Computed values

According to r²SCAN+D3(BJ), Pt2Sn2S7Se in Cm (+3% uniaxial strain along [100], other dimensions held) has an average nearest-neighbor distance of 2.458 Å, a shortest bond length from Pt to its first coordination sphere of 2.390 Å and a maximum first-shell Pt–neighbour separation r_max of 2.497 Å.
At the PBEsol level, Zn3MgO4 in P3m1 (+2% uniaxial strain along [0001], other dimensions held) shows an average nearest-neighbor distance of 1.985 Å, a shortest bond length from Mg to its first coordination sphere of 1.973 Å and a maximum first-shell Mg–neighbour separation r_max of 2.002 Å.
At the PBEsol level, Mg2ZnO3 in I4/mmm (+4.5% shear strain between [001] and [110]) shows an average nearest-neighbor distance of 2.105 Å, a shortest bond length from Zn to its first coordination sphere of 2.119 Å and a maximum first-shell Zn–neighbour separation r_max of 2.133 Å.
According to PBE+D3(BJ), MoSnS4 in P-6m2 (+4.5% uniaxial strain along [0001], other dimensions held) has an average nearest-neighbor distance of 2.503 Å, a shortest bond length from Mo to its first coordination sphere of 2.458 Å and a maximum first-shell Mo–neighbour separation r_max of 2.458 Å.